Calculated properties

CuNi in C2/m, applied [001]–[010] shear of +2.4% / DFT-PBE / mean distance to the nearest neighbour: 2.475 Å / shortest distance from Cu to its first shell of neighbours: 2.486 Å / longest distance from Cu to its first shell of neighbours: 2.580 Å
FeNi₃ in Pmmn, applied [100]–[001] shear of +4.5% / DFT-PBEsol / mean distance to the nearest neighbour: 2.412 Å / shortest distance from Fe to its first shell of neighbours: 2.410 Å / longest distance from Fe to its first shell of neighbours: 2.528 Å
ordered CrI₀.₅Br₂.₅, two-dimensional (2D) nanosheet, in-plane ε_xx = ε_yy = -1% / DFT-PBEsol / mean distance to the nearest neighbour: 2.497 Å / height between the outermost atoms: 3.054 Å / shortest distance from Cr to its first shell of neighbours: 2.472 Å / longest distance from Cr to its first shell of neighbours: 2.662 Å
AgBr in Cmcm, on the lattice of InBr / DFT (r2SCAN) (remark: doubtful) / mean distance to the nearest neighbour: 2.649 Å / mean distance from the Ag site to its 7 nearest neighbours: 3.383 Å